Mo2S3Se, nanosheet, uniaxially strained by +0.75% along a shortest lattice vector by HSE06@PBE → computed direct gap Eg,dir 2.110 eV
Li2NbBiO6 [R-3], (0001) plane strained biaxially by +0.75% by HSE06@PBE → computed direct gap Eg,dir 2.911 eV
NaBiO2 [C2/c] by GGA-PBE → formation enthalpy -1.35 eV atom⁻¹
MgCd2ZnSe4 [R3m] by GGA-PBEsol (remark: without LO-TO splitting) → highest Γ-point phonon frequency 301 cm-1
Sn2HfGeSi2N8 [Pm], +1.6% (001) biaxial strain, out-of-plane dimension fixed by DFT-LDA → average nearest-neighbor distance ⟨dNN⟩ 1.841 Å, shortest Ge nearest-neighbour distance 1.823 Å, largest Ge–ligand distance in the first coordination shell 1.913 Å
La2TaNbO8 [P2], under uniaxial strain of +1% in the [001] direction by GGA-PBEsol → V/N 13.6 Å³ per atom
PZT 50/50 [P4mm] by rev-vdW-DF2 → harmonic average of the effective mass of holes over crystal directions 0.549 m_e
In2Ga2AlSb5 [R3m] by GGA-PBE (remark: without LO-TO splitting) → highest Γ-point phonon frequency 301 cm-1
PbCaSn2O6 [P4/mmm], on the lattice of PbCaTi2O6 by rev-vdW-DF2 → computed bandgap energy 2.91 eV
Ge2Sn [I4/mmm] by rev-vdW-DF2 → formation enthalpy 0.21 eV atom⁻¹
ilmenite (iron(II) titanate) by GGA-PBE → formation enthalpy -2.19 eV atom⁻¹ [experimental value: formation enthalpy = -1232 kJ/mol (ilmenite, 298 K)]
MnNi [R-3m] by GGA-PBE (remark: doubtful) → near-Fermi-level density of states (DOS, window half-width ≈ 0.2 eV) 1.634 states/eV per atom, mean magnitude of the group velocity on the Fermi surface 2.791 10⁵ m/s
MnPtAs [P-62m], spin polarization neglected by GGA-PBE (remark: doubtful) → near-Fermi-level density of states (DOS, window half-width ≈ 0.4 eV) 1.689 states/eV per atom
cadmium diphosphide [P21/c] by r²SCAN → harmonic average of the effective mass of holes over crystal directions 0.368 m_e
HfSSe [R3m], +2.4% uniaxial strain along [1-100] by PET-OMat-S+D3(BJ) (machine-learned potential) → strain energy per atom 4.082 meV per atom, uniaxial stress σ (positive in tension) 2.501 GPa
MgBiSbSe4 [C2/m], uniaxial [100] strain of +2%, laterally clamped by GGA-PBEsol (remark: doubtful: the differences between the cells may be largely numerical noise or rounding) → conduction-band effective mass 0.27 m_e